According to PBEsol on HSE06 geometries, W(Ge) in α-germanium (at the measured lattice, charge -1, spin 1/2, about D2d symmetry, nucleus: Ge with 4 Ge at 2.45 Å, 8.01 Å from the atom with the most spin, mean of 4 alike) (remark: the isotropic part lacks core polarization) has an a_iso(⁷³Ge) of -1.10 MHz and a ⁷³Ge anisotropic hf coupling A_aniso (A∥ = A_iso + 2A_aniso) of -0.12 MHz.